Simulation summary

r2SCAN gives SrGa2Al4 (Cmmm, No. 65) a single-crystal elastic constant C11 of 88.8 GPa, a single-crystal elastic constant C12 of 54.3 GPa, a single-crystal elastic constant C13 of 28.8 GPa, a single-crystal elastic constant C22 of 98.5 GPa, a single-crystal elastic constant C23 of 61.3 GPa and a single-crystal elastic constant C33 of 90.0 GPa.
r2SCAN gives Dy2GeO5 (C2/c) a single-crystal elastic constant C46 of 16.0 GPa.
r2SCAN predicts that Ca4Ag3Si (R-3m, No. 166) has a single-crystal elastic constant C11 of 81.4 GPa, a single-crystal elastic constant C12 of 28.3 GPa, a single-crystal elastic constant C13 of 22.6 GPa, a single-crystal elastic constant C33 of 80.5 GPa, a single-crystal elastic constant C44 of 21.5 GPa and a single-crystal elastic constant C14 of -5.1 GPa.
r2SCAN predicts that stoiberite (Cu5V2O10) has a single-crystal elastic constant C44 of 29.7 GPa, a single-crystal elastic constant C55 of 41.0 GPa, a single-crystal elastic constant C66 of 39.6 GPa, a single-crystal elastic constant C15 of 6.6 GPa, a single-crystal elastic constant C25 of 1.4 GPa and a single-crystal elastic constant C35 of 11.9 GPa.
r2SCAN predicts that Zn2MnSe3 (Cc) has a single-crystal elastic constant C44 of 20.5 GPa, a single-crystal elastic constant C55 of 20.6 GPa, a single-crystal elastic constant C66 of 26.4 GPa, a single-crystal elastic constant C15 of 8.6 GPa, a single-crystal elastic constant C25 of -7.9 GPa and a single-crystal elastic constant C35 of 0.2 GPa.
r2SCAN predicts that TaRuPd2 (P4/mmm, No. 123) has a single-crystal elastic constant C11 of 368 GPa, a single-crystal elastic constant C12 of 224 GPa, a single-crystal elastic constant C13 of 179 GPa, a single-crystal elastic constant C33 of 383 GPa, a single-crystal elastic constant C44 of 146 GPa and a single-crystal elastic constant C66 of 166 GPa.
r2SCAN predicts that TiCuGe2 (P4/nmm, No. 129) has a single-crystal elastic constant C11 of 214 GPa, a single-crystal elastic constant C12 of 95.4 GPa, a single-crystal elastic constant C13 of 84.2 GPa, a single-crystal elastic constant C33 of 188 GPa, a single-crystal elastic constant C44 of 89.0 GPa and a single-crystal elastic constant C66 of 95.5 GPa.
r2SCAN predicts that NiCu12Zn3 (P4/mmm) has a single-crystal elastic constant C11 of 191 GPa, a single-crystal elastic constant C12 of 138 GPa, a single-crystal elastic constant C13 of 138 GPa, a single-crystal elastic constant C33 of 190 GPa, a single-crystal elastic constant C44 of 86.0 GPa and a single-crystal elastic constant C66 of 91.4 GPa.
r²SCAN+U gives ZnIn2CrO6 (P1) a single-crystal elastic constant C44 of 62.8 GPa, a single-crystal elastic constant C55 of 46.3 GPa, a single-crystal elastic constant C66 of 74.0 GPa, a single-crystal elastic constant C14 of 7.5 GPa, a single-crystal elastic constant C15 of -5.2 GPa and a single-crystal elastic constant C16 of -12.3 GPa.
r2SCAN gives ZnIn4Ga3 (C2/m) (remark: elastically unstable) a single-crystal elastic constant C44 of 18.4 GPa, a single-crystal elastic constant C55 of 2.0 GPa, a single-crystal elastic constant C66 of 0.1 GPa, a single-crystal elastic constant C15 of 3.6 GPa, a single-crystal elastic constant C25 of 0.9 GPa and a single-crystal elastic constant C35 of -2.4 GPa.
r2SCAN predicts that PdGeSbO6 (C2/c, No. 15) has a single-crystal elastic constant C11 of 342 GPa, a single-crystal elastic constant C12 of 170 GPa, a single-crystal elastic constant C13 of 110 GPa, a single-crystal elastic constant C22 of 329 GPa, a single-crystal elastic constant C23 of 103 GPa and a single-crystal elastic constant C33 of 215 GPa.
r2SCAN predicts that BaCaCuF6 (Imma, No. 74) has a single-crystal elastic constant C11 of 144 GPa, a single-crystal elastic constant C12 of 52.6 GPa, a single-crystal elastic constant C13 of 66.8 GPa, a single-crystal elastic constant C22 of 85.7 GPa, a single-crystal elastic constant C23 of 35.3 GPa and a single-crystal elastic constant C33 of 155 GPa.
r2SCAN predicts that Zr3RhPd2Al3 (P-62m, No. 189) has a single-crystal elastic constant C11 of 213 GPa, a single-crystal elastic constant C12 of 101 GPa, a single-crystal elastic constant C13 of 139 GPa, a single-crystal elastic constant C33 of 164 GPa and a single-crystal elastic constant C44 of 75.0 GPa.
r²SCAN+rVV10 gives ZnIn2Te4 (I-4) a single-crystal elastic constant C16 of 0.3 GPa.
r2SCAN predicts that Sr6PN2F3 (C2/m) has a single-crystal elastic constant C44 of 8.1 GPa, a single-crystal elastic constant C55 of 18.2 GPa, a single-crystal elastic constant C66 of 28.4 GPa, a single-crystal elastic constant C15 of -8.2 GPa, a single-crystal elastic constant C25 of -14.6 GPa and a single-crystal elastic constant C35 of -19.5 GPa.
r2SCAN predicts that NiCu2Zn (I-4m2, No. 119) has a single-crystal elastic constant C11 of 215 GPa, a single-crystal elastic constant C12 of 137 GPa, a single-crystal elastic constant C13 of 147 GPa, a single-crystal elastic constant C33 of 204 GPa, a single-crystal elastic constant C44 of 101 GPa and a single-crystal elastic constant C66 of 96.2 GPa.
r2SCAN predicts that Ti4GaC2Sb (P-6m2) has a single-crystal elastic constant C11 of 276 GPa, a single-crystal elastic constant C12 of 99.4 GPa, a single-crystal elastic constant C13 of 74.5 GPa, a single-crystal elastic constant C33 of 275 GPa and a single-crystal elastic constant C44 of 102 GPa.
r2SCAN gives Mn2Al3 (I4/mmm, No. 139) a single-crystal elastic constant C11 of 243 GPa, a single-crystal elastic constant C12 of 27.9 GPa, a single-crystal elastic constant C13 of 68.2 GPa, a single-crystal elastic constant C33 of 166 GPa, a single-crystal elastic constant C44 of 65.9 GPa and a single-crystal elastic constant C66 of 67.3 GPa.
r²SCAN+rVV10 gives GeN4H10F6 (P21/c, No. 14) a single-crystal elastic constant C46 of 2.0 GPa.
r2SCAN gives Nd2As4O9 (P-1) a single-crystal elastic constant C24 of -7.8 GPa, a single-crystal elastic constant C25 of 2.5 GPa, a single-crystal elastic constant C26 of -1.7 GPa, a single-crystal elastic constant C34 of -7.9 GPa, a single-crystal elastic constant C35 of 10.0 GPa and a single-crystal elastic constant C36 of -1.7 GPa.
r²SCAN+U predicts that MnSO3 (R-3, No. 148) has a single-crystal elastic constant C15 of 2.3 GPa.
r²SCAN+U predicts that TiNbO4 (C2/m, No. 12) has a single-crystal elastic constant C44 of 30.3 GPa, a single-crystal elastic constant C55 of 47.5 GPa, a single-crystal elastic constant C66 of 37.7 GPa, a single-crystal elastic constant C15 of -2.3 GPa, a single-crystal elastic constant C25 of -3.2 GPa and a single-crystal elastic constant C35 of 8.9 GPa.
r²SCAN+rVV10 predicts that RbCeS2 (R-3m) has a single-crystal elastic constant C11 of 83.0 GPa, a single-crystal elastic constant C12 of 24.4 GPa, a single-crystal elastic constant C13 of 26.2 GPa, a single-crystal elastic constant C33 of 66.9 GPa, a single-crystal elastic constant C44 of 25.5 GPa and a single-crystal elastic constant C14 of 9.6 GPa.
r2SCAN predicts that Ca2Co2Rh2IrB4 (Fmmm, No. 69) has a single-crystal elastic constant C11 of 336 GPa, a single-crystal elastic constant C12 of 107 GPa, a single-crystal elastic constant C13 of 113 GPa, a single-crystal elastic constant C22 of 258 GPa, a single-crystal elastic constant C23 of 146 GPa and a single-crystal elastic constant C33 of 342 GPa.